Computed values

ZnCd3Se4 in P-43m, no. 215
functional: PBE+D3(BJ)
max. Γ phonon freq. (computed cell): 218.0 cm⁻¹
mixing enthalpy with respect to F-43m CdSe and F-43m ZnSe: 3.912 meV atom⁻¹

In3Se2S in Cm
functional: HSE06@PBE
theoretical Eg: 1.10 eV

In2GaSb3 in P3m1, no. 156, neutral v(Sb) center (next to 3 Ga and 1 In), 24-atom cell, from the pure elements
functional: r²SCAN+SOC
remark: doubtful: it includes the strain energy of another functional's geometry
defect formation enthalpy ΔHf: 2.72 eV

Al2PAs in R3m, no. 160, (11-20) surface, 3.9 Å film
functional: r2SCAN meta-GGA
remark: doubtful: it includes the strain energy of another functional's geometry
E_surf: 0.75 J/m^2

InGaSe2, two-dimensional structure
functional: DFT (PBEsol)
VBM depth below vacuum: 5.37 eV

Cu3PS4 in Pmn21, neutral S-on-Cu antisite (site 2 of 2), 32-atom cell, from the pure elements
functional: DFT (PBE)
defect formation enthalpy ΔHf: 2.23 eV

NiAs-type CrTe in P63/mmc, (11-20) surface, 6.1 Å film
functional: DFT (PBE)
work function φ: 4.13 eV

1T-PdTe2
functional: revPBE
D(E) averaged from about 0.2 eV below to about 0.2 eV above EF: 0.500 states/eV per atom

Ba4HfZrPb2O12 in I4/mmm
functional: WC
average electron effective mass: 0.18 mₑ

La2YAlO6 in P2_1, no. 4
functional: RPBE
average electron effective mass: 0.62 mₑ

WOs2Al in Fm-3m
functional: optB86b-vdW
remark: doubtful
D(E) averaged from about 0.4 eV below to about 0.4 eV above EF: 0.654 states/eV per atom

CoNiCu in Imm2, (100) surface, 4.9 Å film
functional: DFT (PBEsol)
work function φ: 4.56 eV

Bi4Sb2Te9 in C2/m, no. 12, two-dimensional structure, 2 layers
functional: PBE+D3(BJ)
VBM depth below vacuum: 4.86 eV

K2TiF6 in P-3m1, neutral F interstitial, 27-atom cell
functional: DFT (PBEsol)
cell spin magnetic moment: 1 μ_B
highest spin moment of any atom: 0.351 μ_B

In2AlGaS6 in R3, no. 146, Sn(In) center (site 1 of 2), 1 in 6
functional: SCAN
remark: doubtful: the moment doesn't fit the electron count, so bands are partly filled on this k-mesh
cell spin magnetic moment: 0.875 μ_B
highest spin moment of any atom: 0.210 μ_B

InGaP2 in Pmn2_1, no. 31, (100) surface, 4.0 Å film
functional: DFT (PBE)
VBM depth below vacuum: 5.68 eV

Zn4SnSiO8 in F-43m, no. 216, P(O) center (1-fold site), 1 in 32
functional: HSE06 hybrid DFT
cell spin magnetic moment: 1 μ_B
highest spin moment of any atom: 0.314 μ_B

GeSi3 in Pmn2_1, no. 31, (100) surface, 11.6 Å film, hydrogen-capped
functional: DFT (PBEsol)
E_vac − E_CBM: 3.69 eV

InGa3PAs2Sb in Pm, no. 6
functional: HSE06 hybrid DFT
remark: doubtful: the step to a band edge, which was taken from another method's bands, may not hold here
theoretical Eg: 0.00 eV

AlBN2 in Cm, no. 8, (010) surface, 5.3 Å film
functional: r2SCAN meta-GGA
E_vac − E_CBM: 2.78 eV

GaAl2PAs2 in P3m1, neutral Ga vacancy, 24-atom cell, from the pure elements
functional: DFT (PBEsol)
defect formation enthalpy ΔHf: 3.42 eV

GaAlNAs in R3m, no. 160
functional: DFT (PBEsol)
cell volume per atom: 16.0 Å³ per atom

PdCo2S4 in Fd-3m, no. 227
functional: DFT (PBEsol)
heat of formation: -0.53 eV/atom

SnGeS4, neutral Ge vacancy in a sheet, 24-atom cell
functional: LAK
remark: doubtful
theoretical largest gap near EF: 1.099 eV